| formula | symmetry | functional | result |
|---|---|---|---|
| Y5In2As | I4/mcm, #140 | r2SCAN | volume 27.2 Å³ per atom |
| Li6RuH8 | Fm-3m, #225 | r2SCAN | electrons per atom (filled shells, Ru 4d) 7.7; band centre from the valence band top (filled shells, Ru 4d) -1.42 eV; electrons per atom (filled shells, H 1s) 1.4; band centre from the valence band top (filled shells, H 1s) -3.42 eV |
| Ta2Rh5Ga | Pbam | r2SCAN | electrons per atom (filled shells, Ta 5d) 3.7; band centre from the Fermi level (filled shells, Ta 5d) -3.98 eV; electrons per atom (filled shells, Rh 4d) 8.3; band centre from the Fermi level (filled shells, Rh 4d) -3.40 eV; electrons per atom (filled shells, Ga 4s) 1.1; band centre from the Fermi level (filled shells, Ga 4s) -8.10 eV |
| K2EuWO4(PO4) | Ibca, #73 | r2SCAN | nearest neighbours (P–O) 1.53 Å; nearest neighbours (W–O) 1.77 Å; nearest neighbours (Eu–O) 2.34 Å; nearest neighbours (K–O) 2.68 Å |
| C32H30N4O10 | P-1 | r2SCAN+rVV10 | electrons per atom (filled shells, C 2p) 2.7; band centre from the valence band top (filled shells, C 2p) -4.93 eV; electrons per atom (filled shells, H 1s) 0.6; band centre from the valence band top (filled shells, H 1s) -5.84 eV; electrons per atom (filled shells, O 2p) 4.7; band centre from the valence band top (filled shells, O 2p) -3.71 eV |
| Zr3Pt3Zn2Al | Amm2 | r2SCAN | calculated band gap 0.00 eV |
| BaCeAgSe3 | Cmcm, #63 | r2SCAN+rVV10 | electron mass (along a) 0.93 m_e; electron mass (along b) 1.2 m_e; electron mass (along c) 2.1 m_e |
| Tl2MgCoF6 | Fm-3m, #225 | r2SCAN+U | Curie Weiss temperature -3.3 K |